crystal & system & theory & remark & atoms-in-molecules (AIM) charge on Zr in the ground state [e] & Bader charge on Zr in the core-hole state, including the charge of the hole [e] \\
\hline
bare m-ZrO$_2$(001) surface & surface Zr atom (bonded to 4 O, and to Cl of the adsorbate; 0.9 Å below the adsorbate-free surface's top heavy atom) beside reacted SiMe3Cl (split into C3H9Si (on O) and Cl (on Zr)), coverage 0.93 per nm² & r²SCAN on r²SCAN+rVV10 geometries & the surface is metastable, as it has a lower form; other products may be lower & 2.53 & 2.56 \\